With r2SCAN, we obtain for Al substituting for C in AgBC4N4 (space group P-43m) (1 in 16) a calculated gap between the highest occupied and lowest unoccupied levels of 1.634 eV.